DFT results

low-pressure BMg3N3, Te at the B position, site fraction 1/6
functional: r2SCAN+rVV10
net spin magnetic moment per cell: 1 μB
highest spin moment of any atom: 0.183 μB

MgS3Sr2 in P-3m1, no. 164
functional: r²SCAN
a: 4.078 Å
c-axis length: 10.01 Å